First-principles data

Crystal	System	Method	Remark	Principal ⁴⁷Ti hyperfine value (smallest in size) [MHz]	Principal ⁴⁷Ti hyperfine value (middle in size) [MHz]	Principal ⁴⁷Ti hyperfine value (largest in size) [MHz]	Core-polarization part of the isotropic ⁴⁷Ti hyperfine coupling [MHz]
tetragonal TiSrO₃	substitutional silver on the titanium site (AgTi), charge -2, spin 1/2, about Ci symmetry, nucleus: Ti with 6 O at 1.84 to 2.01 Å, 3.89 Å from the atom with the most spin, mean of 2 alike	HSE06	hardly checked against measurements for such a metal; some of the distortion may be the host's own	-7.95	-8.02	-12.8	1.15